First-principles data

Na2CoS2 in Ibam | r2SCAN+rVV10 | theoretical density: 2.83 g/cc | formation energy ΔEcp relative to the most competing phases: 2 meV per atom | crystal binding energy relative to isolated atoms: 3.65 eV per atom
hexagonal CuNiO2 in No. 194 | r²SCAN | maximum on-site magnetic moment: 1.08 Bohr magnetons | magnetisation μ0M: 0.28 T | unsigned degree of spin polarisation at EF: 100 % | FM stabilisation energy against the most favourable competing order: 25 meV per magnetic atom
rhombohedral Cl2K in No. 166 | r²SCAN | formation enthalpy: -1.49 eV per atom
K2MgCrF6 in P42/mmc | r2SCAN+U | magnetization M: 0.40 μ_B/atom